DFT results

With r2SCAN meta-GGA, we obtain for Na4Y3TiS8 (space group R-3m) an energy above hull of 32 meV/atom, a cohesive energy of 4.79 eV/atom and a density of 3.17 g/cm³.
With r2SCAN meta-GGA, we obtain for Ti5Ru6Zn (space group Immm) an elastic constant (C44) of 87.7 GPa, an elastic constant (C55) of 127 GPa and an elastic constant (C66) of 92.4 GPa.
With r2SCAN meta-GGA, we obtain for Cs2AgHgF6 (space group I4/mmm) an electron mass (in the ab plane) of 3.2 m_e and an electron mass (along c) of 5.8 m_e.
Calculations on RbPbCo2Br8 (space group R-3) with r2SCAN+U+rVV10 yield an electrons per atom (filled shells, Rb 4p) of 6.0, a band centre from the Fermi level (filled shells, Rb 4p) of -9.63 eV, an electrons per atom (filled shells, Pb 6s) of 1.8, a band centre from the Fermi level (filled shells, Pb 6s) of -6.84 eV, an electrons per atom (filled shells, Pb 6p) of 1.5 and an electrons per atom (filled shells, Co 3d) of 7.3.
With r2SCAN meta-GGA, we obtain for Ti3NbC2As2 (space group P3m1) a mean Bader basin volume (Ti) of 9.0 Å³, a mean Bader basin volume (Nb) of 12.5 Å³, a mean Bader basin volume (C) of 13.4 Å³ and a mean Bader basin volume (As) of 20.9 Å³.
With r2SCAN meta-GGA, we obtain for ordered NiSe0.5S0.5 (space group P3m1) a volume of 17.2 Å³ per atom.
Calculations on ordered Cs0.5K0.5BeCl3 (space group C2/c) with r2SCAN+rVV10 yield a mean Bader basin volume (Cs) of 38.1 Å³, a mean Bader basin volume (K) of 21.1 Å³, a mean Bader basin volume (Be) of 2.1 Å³ and a mean Bader basin volume (Cl) of 36.4 Å³.
Calculations on ScZrZn (space group I4mm) with r2SCAN meta-GGA yield a quadrupole coupling size (Zr) of 3.04 MHz, a highest NQR line (Zr) of 0.912 MHz, a field gradient Vzz (Zn) of -3.02 ×10²¹ V/m², a field gradient's asymmetry (Zn) of 0.00, a quadrupole coupling size (Zn) of 8.91 MHz and a highest NQR line (Zn) of 2.67 MHz.
Calculations on Hf3TaAl2C2 (space group P3m1) with r2SCAN meta-GGA yield a bulk modulus of 159 GPa.
Calculations on K2Mg3Cl8 (space group C2/m) with r2SCAN+rVV10 yield a mean Bader charge (K) of 0.87 e, a mean Bader charge (Mg) of 1.74 e and a mean Bader charge (Cl) of -0.87 e.
With r2SCAN meta-GGA, we obtain for Y3Ag2Ga9 (space group Immm) a field gradient Vzz (Ag) of -1.13 ×10²¹ V/m² and a field gradient's asymmetry (Ag) of 0.69.
With r2SCAN meta-GGA, we obtain for PuSn2 (space group I4_1/amd) a states at the Fermi level of 0.95 per eV per atom.